crystal, space group, functional, birefringence, refractive index
Ca₂BiI, "R-3m, no. 166", "r²SCAN, of the electrons alone, at long wavelengths", 0.211, 2.573
Ca₂SbBr, "R-3m, no. 166", "r²SCAN, of the electrons alone, at long wavelengths", 0.244, 2.443